First-principles data

HSEsol+SOC gives the (100) surface of NbAu intermetallic [Cmme] (3.6 Å thick film) a density of states within about 0.2 eV of the Fermi energy of 0.510 states/eV per atom. EAM (force field) predicts that Ta2Pt intermetallic [I4/mmm] (remark: doubtful: it relaxed to a cell whose proportions differ from the given one's by over 8%) has an elastic stiffness c11 of 344.8 GPa, an elastic stiffness c12 of 69.08 GPa, an elastic stiffness c13 of 151.1 GPa, an elastic stiffness c33 of 226.7 GPa and an elastic stiffness c44 of 40.28 GPa. HSE06 gives GeTe2 [P41212] a cell length a of 6.669 Å, a calculated density of 5.159 g/cm³, an avg. NN distance r_NN of 2.579 Å and an average bond length from Ge to its 4 closest atoms of 2.602 Å. r2SCAN-L predicts that a neutral vacant W site (Vac_{W}) (site 1 of 2) in W2Ir5Pt intermetallic [Amm2] (32-atom host supercell, chemical potentials taken from the elemental phases) (remark: doubtful: it includes the strain energy of another functional's geometry) has a formation energy of 1.26 eV. PET-OMat-S (machine-learned potential) gives Zr on the Nb site (Zr_{Nb}) (site 2 of 2) in TaNb5Ir2 intermetallic [P-4m2] (site fraction 1/20) a substitution energy of 0.05 eV. MACE-MPA-0 (machine-learned potential) gives the (110) surface of monoclinic zirconium dioxide [P2_1/c] (7.3 Å thick film) a surface energy γ of 1.04 J/m². Experimentally, ZrO2 (monoclinic, P21/c) has a mean surface energy of 3.4 J/m² (surface enthalpy, anhydrous surface, averaged over facets, calorimetry on nanoparticles). GGA-PBEsol predicts that the (010) surface of Al2B2N3As [Cm] (6.6 Å thick film) has an ionization energy of 4.50 eV. HSE06 predicts that Se on the N site (Se_{N}) in molybdenum dinitride [P-6m2] (site fraction 1/36) has a substitution energy of 5.27 eV. r2SCAN+rVV10 predicts that the (11-20) surface of scandium molybdenum oxide ScMoO2 [R-3m] (9.1 Å thick film) (remark: doubtful: a missing or small moment may come from starting with too little spin, or none) has a vacuum work function of 2.57 eV. optPBE-vdW predicts that SrRuP2O8 [C2/m] has a calculated largest spacing between adjacent energy levels near the Fermi level of 1.163 eV and a calculated energy gap between occupied and unoccupied states of 0.000 eV. SOGGA gives the (101) surface of Y4Ag intermetallic [I4/mmm] (10.4 Å thick film) a vacuum work function of 2.87 eV. HSE06 predicts that the (010) surface of lanthanum aluminum silicide La2AlSi [Amm2] (6.7 Å thick film) has a density of states within about 0.2 eV of the Fermi energy of 0.968 states/eV per atom.